Computed values

| Crystal | Symmetry | Case | Theory | Result |
|---|---|---|---|---|
| Rb3SeO4F | I4/mcm | on the lattice of K3SeO4F | HSE06 | theoretical band gap 6.51 eV |
| Ga7N3As4 | R3m | at 16 GPa | PET-OMAD-S (machine-learned potential) | volume per atom 15.2 Å³/atom |
| TiIn$_{2}$KCl$_{6}$ | R3 | - | PBEsol | volume per atom 28.8 Å³/atom |
| Cu$_{2}$MgGeSe$_{4}$ | I$\bar{4}$2m | - | r2SCAN | unit cell dimension a 5.718 Å; unit cell dimension c 11.07 Å; density 4.956 g/cm3; mean distance to the closest neighbouring atom 2.428 Å |